crystal	case	method	remark	shortest Hf-O bond distance [Å]	longest Hf-O bond distance [Å]	substrate–adsorbate bond distance d(Hf–Cl) [Å]
bare a-HfO2	surface Hf atom (bonded to 5 O, and to Cl of the adsorbate; 1.7 Å below the adsorbate-free surface's top heavy atom) beside reacted HCl (split into Cl (on Hf) and H (on O)), surface coverage 0.84 nm⁻²	r²SCAN+rVV10	one small patch, and a learned potential made the glass; other products may be lower	2.05	2.22	2.39